Simulation summary

At the rev-vdW-DF2 level, the reaction RuCl4* + H* → RuCl3* + HCl* on Ru(0001) (remark: this method missed its lab check; probably too high; only an estimate, as no saddle converged; the top lies below the separated reactants or products) shows an Ea relative to separately adsorbed reactants of 1.76 eV.
According to rev-vdW-DF2, the reaction Mo(OH)Cl3* + H* → MoCl3* + H2O* on Mo(110) (remark: this method missed its lab check; only an estimate, as no saddle converged; further bonds break past the saddle; the top lies below the separated reactants or products) has an Ea relative to separately adsorbed reactants of 1.77 eV.
At the optB88-vdW//rev-vdW-DF2 level, the reaction CCHCHCHCHO* + O* → CCHCHCHCO* + OH* on the Rh(211) surface (remark: the same calculation in rev-vdW-DF2 missed its lab check) shows an Ea relative to separately adsorbed reactants of 1.54 eV.
At the optB88-vdW//rev-vdW-DF2 level, the reaction CoCl2* + Al* → AlCl* + CoCl* on the Co(0001) surface (remark: the same calculation in rev-vdW-DF2 missed its lab check; the saddle has no imaginary mode on a rigid slab; the saddle is only one stage's, and another may be higher; DFT didn't follow the whole path) shows an Ea relative to separately adsorbed reactants of 0.07 eV.